Simulation summary

## tetragonal (P42/nmc) Hf0.5Zr0.5O2 with Ga on 18.8% of the cation sites and compensating vacancies on 4.69% of the O sites, stress-free, one quasi-random Hf13Zr13Ga6O61 cell
DFT (LDA) results
remark: the same calculation in r2SCAN+rVV10 missed its lab check; the tetragonal cell is distorted, and is tetragonal only on average
average clamped static dielectric constant: 24.9
smallest principal component of the clamped static dielectric tensor: 19.4
intermediate principal component of the static permittivity tensor (clamped): 26.9
highest principal static relative permittivity at constant strain: 28.6

## clean RuAl(110) surface, C atom (bonded to 3 H and In) of intact adsorbed InMe3, adsorption density 1.00 nm⁻²
r2SCAN ΔSCF on r2SCAN+rVV10 geometries results
remark: not checked against measurements; at best metastable, as a reacted form is lower
C 1s core-electron binding energy shift (ΔCEBE) from C attached to 3 H and one In in gaseous Me3In, with the substrate's pre-adsorption work function φ added: -1.51 eV
initial-state part of the C 1s shift (relative to C bonded to 3 H and In in gaseous InMe3, after adding the adsorbate-free surface's work function): 0.53 eV
final-state (screening) part of the C 1s shift (relative to C bonded to 3 H and In in gaseous InMe3, after adding the adsorbate-free surface's work function): -2.04 eV

## restructured bare (001) surface of monoclinic HfO$_2$ following uptake of 11.4 HBr per nm², 1.05 nm² surface cell
r2SCAN+rVV10 results
remark: a rebuilt layer, which a real surface needn't reach
pre-modification mean Bader charge of surface O that becomes bonded to 1 added H: -1.32 e
q_O from Bader analysis, averaged over surface O with 1 bonded added H, after modification: -1.33 e
starting mean length of the surviving O–Hf back bonds at surface O to which 1 added H will be bonded: 2.102 Å
mean bond distance from surface O carrying 1 added H to its back-bonded Hf neighbors, intact bonds, after modification: 2.158 Å

## reaction H2* → 2 H* on Ru(0001) precovered with 1.9 dmbd per nm², 1.59 nm² cell, dmbd: 2,3-dimethylbutadiene
rev-vdW-DF2 results
remark: this method missed its lab check on clean surfaces' barriers; an adsorbed state may be short-lived
energy barrier for the surface reaction from the adsorbed initial state: 0.00 eV

## amorphous Si$_3$N$_4$ slab terminated by F (4.3 per nm²) and NH (4.3 per nm²), reaction N-H* + SiMe3(NMe2) → N-SiMe3* + HNMe2 (SiMe3(NMe2) = (dimethylamino)trimethylsilane), 1.16 nm² supercell
optB88-vdW//r2SCAN+rVV10 results
remark: not checked against measurements; its edge-sharing tetrahedra may be unusually reactive; one patch of a glass that a learned potential made; the slab has a lower form
energy change of reaction from isolated reactants to adsorbed products: -1.12 eV
overall reaction energy, separated reactants to separated products: -0.57 eV
energy of desorption of the volatile product: 0.55 eV

## otherwise clean Ge0.875Sn0.125(001)-2×1, strained to the lattice of Ge (−1.9%), reaction H* + H* → H2(g) (recombinative desorption) at the two atoms of one dimer (Ge-H and Ge-H), 2.56 nm² cell
HSE06-D3(BJ)//r2SCAN+rVV10 results
remark: r2SCAN+rVV10 missed its lab check on barriers; a higher saddle may lie on the way; one random arrangement of the alloy; other bonds change too; the surface rearranged as it relaxed
barrier height: 1.95 eV
E$_b$,rev referenced to the adsorbed products: 0.88 eV

## amorphous InGaZnO$_4$ generated with a cooling rate of 3 K/ps, O atom (bonded to 1 In, 1 Ga and 1 Zn; to 2 In, 1 Ga and 1 Zn without the defect; 1.84 Å from the defect) at interstitial H (charge -1; as a hydroxyl; nearest metals Zn at 2.3 Å, Ga at 2.3 Å, In at 2.5 Å, Ga at 2.8 Å and In at 2.8 Å)
HSE06 on r2SCAN geometries results
remark: such values missed their lab check; a learned potential made the glass; it may ionize in a larger cell; metals trap two of the electrons, and in HSE06 such forms are almost never as stable as charge +1
electric quadrupole coupling constant C_Q of the O-17 nucleus: 3.58 MHz

## an SnS-type monolayer of GeSe, at -2% strain along the zigzag axis with the other axis held, uniform polarization reversal at fixed lattice
r2SCAN+rVV10 results
remark: not checked against measurements; the gap closes away from the polar form, so it's sensitive to the k-mesh
energy barrier for polarization reversal: 408.26 meV per 4-atom cell

## α-cristobalite SiO2(101) with 4.9 single silanols per nm², C atom (in C8H13HfO; bonded to 3 H and C) of the adsorbed product of the step O-H* + Hf(MeCp)2Me(OMe) → O-Hf(MeCp)Me(OMe)* + MeCpH, coverage 0.61 per nm²
r2SCAN ΔSCF on r2SCAN+rVV10 geometries results
remark: not checked against measurements; the product may have lower forms
core-level C 1s binding-energy shift (relative to C bonded to 3 H and C in gaseous Hf(MeCp)2Me(OMe)): 0.40 eV
initial-state part of the C 1s shift (relative to C bonded to 3 H and C in gaseous Hf(MeCp)2Me(OMe)): 0.80 eV
final-state (screening) part of the C 1s shift (relative to C bonded to 3 H and C in gaseous Hf(MeCp)2Me(OMe)): -0.40 eV

## gas-phase dissociative ionization e⁻ + nPrCHO → CH2CHO⁺ (rearranged) + C2H5 + 2 e⁻, parent molecule: butanal
PBE0-D3(BJ)//ωB97X-D3(BJ) results
minimum energy thermochemically required for the reaction at 0 K: 12.51 eV

## the gas-phase reaction AlCl2Br → AlCl2 + Br
PBE0-D3(BJ) results
remark: not checked against measurements
bond dissociation enthalpy at 298 K: 401.5 kJ/mol
ΔS(298 K, 1 bar) for the reaction: 131 J/(mol K)

## CH$_3$N* → CH$_2$N* + H* on the Si-terminated CoSi$_2$(111) surface
rev-vdW-DF2 results
remark: this method missed its lab check
energy barrier for the surface reaction from the adsorbed initial state: 0.68 eV

## amorphous In-Ga-Zn oxide (In:Ga:Zn = 2:2:1), In atom (bonded to 5 O at 2.11 to 2.25 Å), defect-free, quenched sample 6
LAK on r2SCAN geometries results
remark: such values missed their lab check, which had only other elements; a learned potential made the glass
C_Q (e²qQ/h) of ¹¹⁵In: -166 MHz

## 4H-carborundum, complex formed by boron substituting for silicon and the hydrogen interstitial ($\mathrm{B_{Si}}$–$\mathrm{H_{i}}$), 4H polytype, charge 0, on the Si site with 4 C at 1.89 to 1.90 Å, atom: C with 1 H at 1.09 Å and 3 Si at 1.86 Å, 1.1 Å from the defect
HSE06 ΔSCF on r2SCAN geometries results
remark: such values missed their lab check; it made C-H's shift too negative; r2SCAN's shift here is over 25% off that measured for like bonds
ΔE$_B$(C 1s) relative to the same site in the perfect lattice: 0.05 eV
C 1s XPS chemical shift vs. the mean of all carbon sites in the defect-free crystal: 0.03 eV

## ionizing collision of an electron with a free MoO$_2$Br$_2$ molecule producing MoOBr$_2$ + O⁺ + 2e
ωB97M-V//ωB97X-D3(BJ) results
remark: not checked against measurements
minimum energy thermochemically required for the reaction at 0 K: 19.50 eV

## amorphous 4:1:1 indium-gallium-zinc oxide, In atom (with a share of the trapped electrons; neighbours O at 2.22, 2.26, 2.30, 2.34 and 2.35 Å; nearest metal Zn at 2.60 Å; 2.82 Å from the defect) at interstitial H (charge -1; as a hydroxyl; nearest metals Zn at 2.5 Å, In at 2.8 Å, In at 2.8 Å, Ga at 3.0 Å and Ga at 3.1 Å)
DFT (r2SCAN) results
remark: such values missed their lab check, which had only other elements; a learned potential made the glass; it may ionize in a larger cell; metals trap two of the electrons, and in HSE06 such forms are almost never as stable as charge +1
C_Q (e²qQ/h) of ¹¹⁵In: -272 MHz
asymmetry η$_Q$ of the quadrupole coupling tensor: 0.71

## CO$_2$ adsorbate on TiN(111) capped with a saturated NH layer in place of the next N layer, coverage 1.08 per nm², reacted: CHNO2 (with NH from the surface, on Ti)
r2SCAN+rVV10 results
remark: not checked against measurements; an idealized termination; other products may be lower
E$_{ads}$ for reactive adsorption from the gas phase (negative if exothermic): -0.45 eV

## amorphous 4:2:3 indium-gallium-zinc oxide, Zn atom (bonded to 4 O at 1.89 to 2.14 Å), melt-quench model no. 1, without defects
DFT (r2SCAN) results
remark: such values missed their lab check; a learned potential made the glass
electric quadrupole interaction constant C_Q(⁶⁷Zn): 30.0 MHz
asymmetry η$_Q$ of the quadrupole coupling tensor: 0.65

## bilayer of α-In2Se3-type Ga2Se3 (fourfold side down) in AbBcA CbBaC stacking, stacking listed bottom to top, anions in uppercase
HSE06-D3(BJ) on r2SCAN+rVV10 geometries results
remark: not checked against measurements
electrostatic potential jump from the vacuum below to the vacuum above: -2635.7 mV

## amorphous form of Ga$_2$O$_3$, Ga atom (bonded to 6 O; 3.98 Å from the defect) at interstitial H (charge +1; as a hydroxyl; nearest metals Ga at 2.4 Å, Ga at 2.5 Å, Ga at 2.7 Å, Ga at 3.1 Å and Ga at 3.3 Å)
DFT (r2SCAN) results
remark: such values missed their lab check; a learned potential made the glass; includes a lasting rearrangement of the glass
C_Q(⁷¹Ga): -11.1 MHz
asymmetry η$_Q$ of the quadrupole coupling tensor: 0.65

## an O vacancy in a stack of amorphous Al2O3 between Mo(110) electrodes, 5.4 Å from the electrode's outer plane at interface 1, in the amorphous Al2O3, at a site bonded to 2 Al, 8.9×10¹³ per cm²
LAK results
remark: one site in one model; includes a wider rearrangement of the stack; not checked against measurements
defect formation energy at the electrode Fermi level, referenced to O$_2$ molecules: 4.94 eV
E$_{scav}$(O), this site → interstitial in the electrode interior (negative = exothermic): 4.26 eV
ΔE$_{seg}$ of O from this site to the nearer interface (negative = favourable): 0.55 eV

## hydroxylated α-Al$_2$O$_3$(0001) with a bridging OH density of 15.3 nm⁻², band of the bend of OH bonded to two Al (mixed with the Al-O stretch of OH bonded to two Al; the 4th highest in wavenumber of 4 such; one mode per cell) at the reacting site after the step O-H* + O-MoF5* → (O)2MoF4* + HF (earlier: MoF6 binds at O-H and loses F as HF), cell area 1.4 nm²
r2SCAN+rVV10 results
remark: the product may have lower forms; less sure, as it couples to atoms that were held
participation of the named motion in the band: 45 %

## gas-phase dissociation GeMe2(OH)2 → GeMe(OH)2 + CH3
B2GP-PLYP-D3(BJ)//ωB97X-D3(BJ) results
remark: not checked against measurements
bond cleavage energy at 0 K: 3.39 eV

## amorphous In-Zn oxide (In:Zn = 2:1), O atom (bonded to 4 In; 2.81 Å from the defect) at interstitial H (charge -1; as H on metal; nearest metals Zn at 1.7 Å, In at 2.0 Å, Zn at 2.7 Å, In at 2.8 Å and In at 3.2 Å)
LAK on r2SCAN geometries results
remark: such values missed their lab check; a learned potential made the glass; usually not the lowest form at this charge
electric quadrupole coupling constant C_Q of the O-17 nucleus: -2.21 MHz

## diamond cubic elemental silicon [Fd$\bar{3}$m], complex formed by substitutional antimony and the chlorine interstitial ($\mathrm{Sb_{Si}}$–$\mathrm{Cl_{i}}$), charge 0, atom: Cl with 1 Si at 2.08 Å and 1 Sb at 2.69 Å, part of the defect
HSE06 ΔSCF on r2SCAN geometries results
remark: such values missed their lab check, which had only other elements; one k-point can split like atoms by about 0.3 eV
Cl 2p core-level shift with respect to the chlorine interstitial in the +1 charge state: -1.52 eV

## gaseous WMe5⁻, triplet, anion of: pentamethyltungsten
ωB97X-D3(BJ) results
stockholder (Hirshfeld) charge on W: 0.43 e
least positive Hirshfeld (stockholder) charge on one coordinated methyl group: -0.38 e
highest Hirshfeld charge on any one methyl ligand: -0.23 e
spin population (Hirshfeld) of the tungsten atom: 1.68
minimum Hirshfeld spin population of an individual coordinated methyl group: 0.05
maximum Hirshfeld α − β electron population of any one Me ligand: 0.08

## gaseous Rh(SiH3)(CO)2⁺, doublet, cation of: dicarbonyl(silyl)rhodium
ωB97X-D3(BJ) results
rhodium–silicon distance: 2.356 Å
distance from central Rh to ligand C: 1.996 Å
C–Rh–C valence angle: 173 degrees
smallest C–Rh–Si bond angle: 86 degrees
largest angle subtended at Rh by C and Si: 87 degrees

## the gas-phase dissociation IMe⁺ → C5H7N2 (SMILES [CH2]n1[c-][n+](C)cc1) + H⁺, parent molecule: 1,3-dimethylimidazol-2-ylidene
ωB97M-V//ωB97X-D3(BJ) results
remark: not checked against measurements
dissociation energy at 0 K: 9.65 eV

## gas-phase EI fragmentation CHF$_2$CHF$_2$ + e⁻ → [CHF$_2$CF$_2$]⁺ + H + 2e⁻, parent molecule: 1,1,2,2-tetrafluoroethane
PBE0-D3(BJ)//ωB97X-D3(BJ) results
minimum energy thermochemically required for the reaction at 0 K: 13.13 eV

## F⁻-induced Si–Si bond scission in the silicon model cluster SiH$_2$(OH)–SiH$_2$OH in water, 3 additional explicit H₂O, etchant at 1 mol L⁻¹, associative reaction path
ωB97M-V/C-PCM//B3LYP-D4 results
remark: this method missed its lab check; the change with temperature is unreliable
decadic logarithm of the Eyring–Polanyi rate per bond in s⁻¹ at 80 °C with etchant at 1 mol dm⁻³: 3.5

## monoclinic zirconium(IV) oxide [P2$_1$/c], complex formed by the hydrogen interstitial and the hydrogen interstitial ($\mathrm{H_{i}}$–$\mathrm{H_{i}}$), charge +1, spin 1/2, about C1 symmetry, nucleus: Zr with 7 O at 2.13 to 2.25 Å and 1 H at 2.39 Å, with the most spin
DD-PBE0 on HSE06 geometries results
remark: this charge is never the stable one
net spin within the atom's Voronoi cell: 0.342 electrons

## gas-phase reaction CH2I2 → CH2I + I
PBE0-D3(BJ) results
C-I bond distance to the departing ligand in the reactant complex: 2.122 Å
summed Wiberg-Mayer bond order to the departing ligand: 1.00
k$_{rel}$ (relaxed force constant) of the bond undergoing dissociation: 213 N/m
atoms-in-molecules (AIM) charge on the leaving ligand in the reactant: 0.08 e
vertical bond dissociation energy, electronic energy only: 271 kJ/mol